compound, symmetry, system, theory, result
baddeleyite-type HfO2, -, "point defect F_{O}, charge -1, at a 3-fold site of O, C1 symmetry, atom: the defect's F, with 3 Hf and 2 O as neighbours", PBEsol at r²SCAN's lattice, Einstein frequency along the stiffest axis (all other atoms fixed) 451 1/cm
4H-SiC, P63mc, "F on C's site next to Ti on Si's site, 4H polytype, charge +3, C1 symmetry, atom: the defect's F, with 3 Si and 1 Ti as neighbours", r2SCAN, Einstein frequency along the stiffest axis (all other atoms fixed) 400 1/cm; middle principal Einstein frequency of the atom with the rest of the lattice held fixed 230 1/cm; lowest principal Einstein frequency of the atom with the rest of the lattice held fixed 208 1/cm
β-Si3N4, P63/m, "Hf on Si's site next to interstitial O, charge -2, C1 but nearly Cs symmetry, atom: the defect's O, with 1 Si and 1 Hf as neighbours", PBEsol at r²SCAN's lattice, Einstein frequency along the stiffest axis (all other atoms fixed) 782 1/cm
Si-I, -, "Li_{i}–B_{Si} pair, charge 0, C3v symmetry, atom: the defect's Li, with 1 B and 9 Si as neighbours", r2SCAN, Einstein frequency along the stiffest axis (all other atoms fixed) 429 1/cm; middle principal Einstein frequency of the atom with the rest of the lattice held fixed 427 1/cm; lowest principal Einstein frequency of the atom with the rest of the lattice held fixed 418 1/cm